DFT results

α-quartz SiO2 [P3221], Ge on Si's site next to interstitial Cu, charge 0, spin 1/2, about C1 symmetry, nucleus: Cu with 2 O at 1.93 to 1.98 Å and 1 Ge at 2.33 Å, part of the defect and with the most spin
functional: PBEsol on HSE06 geometries
remark: transition-metal guests' couplings missed their lab check; this charge is never the stable one; the orbital term is left out, and may be large
dipolar ⁶³Cu hyperfine coupling A_dip (A∥ = A_iso + 2A_dip): -89.0 MHz